- wurtzite GaN (space group P63mc), Sb on N's site, charge +1, spin 1/2, about C1 symmetry, nucleus: Ga with 3 N at 1.92 to 1.94 Å and 1 Sb at 2.41 Å, 2.41 Å from the atom with the most spin: hybrid DFT (HSE06) (remark: the isotropic part lacks core polarization) gallium-69 hyperfine parameter along the principal axis of weakest coupling -27.8 MHz, ⁶⁹Ga principal hyperfine coupling constant (second largest in magnitude) -45.0 MHz, ⁶⁹Ga principal hyperfine coupling constant (largest in magnitude) -45.7 MHz
- zinc-blende gallium monoarsenide (space group F-43m), defect pair of the hydrogen interstitial and a vacant gallium site, charge -1, spin 1/2, about Cs symmetry, nucleus: Ga with 4 As at 2.43 to 2.48 Å, 2.43 Å from the atom with the most spin, mean of 2 alike: hybrid DFT (HSE06) (remark: probably depends on the cell's size; rough, as it's sensitive to the k-mesh; the isotropic part lacks core polarization) gallium-69 hyperfine parameter along the principal axis of weakest coupling -30.5 MHz, ⁶⁹Ga principal hyperfine coupling constant (second largest in magnitude) -35.8 MHz, ⁶⁹Ga principal hyperfine coupling constant (largest in magnitude) -37.6 MHz
- beta-Ga2O3 (space group C2/m), Ge on Ga's site next to a vacancy of Ga, charge 0, spin 1, on the Ga site with 4 O at a mean 1.84 Å and the Ga site with 4 O at a mean 1.84 Å, about C2h symmetry, nucleus: Ga with 6 O at 1.92 to 2.11 Å, 3.47 Å from the atom with the most spin, mean of 2 alike: hybrid DFT (HSE06) (remark: the isotropic part lacks core polarization) gallium-69 hyperfine parameter along the principal axis of weakest coupling -0.56 MHz, ⁶⁹Ga principal hyperfine coupling constant (second largest in magnitude) -1.06 MHz, ⁶⁹Ga principal hyperfine coupling constant (largest in magnitude) -1.31 MHz
- zinc-blende gallium monophosphide, vacant phosphorus site, charge +2, spin 1/2, about C3v symmetry, nucleus: Ga with 4 P at 2.35 to 2.40 Å, 6.84 Å from the atom with the most spin, mean of 3 alike: hybrid DFT (HSE06) (remark: this charge is never the stable one; rough, as it's sensitive to the k-mesh; the isotropic part lacks core polarization) gallium-69 hyperfine parameter along the principal axis of weakest coupling 7.20 MHz, ⁶⁹Ga principal hyperfine coupling constant (second largest in magnitude) 7.42 MHz, ⁶⁹Ga principal hyperfine coupling constant (largest in magnitude) 11.1 MHz
- monoclinic indium gallium zinc oxide (space group P2/m), iridium replacing gallium, Ga and Zn ordered in rows, charge +1, spin 1/2, about Cs symmetry, nucleus: Ga with 5 O at 1.89 to 2.23 Å, 3.16 Å from the atom with the most spin: hybrid DFT (HSE06) (remark: the isotropic part lacks core polarization) gallium-69 hyperfine parameter along the principal axis of weakest coupling -10.1 MHz, ⁶⁹Ga principal hyperfine coupling constant (second largest in magnitude) -11.0 MHz, ⁶⁹Ga principal hyperfine coupling constant (largest in magnitude) -11.1 MHz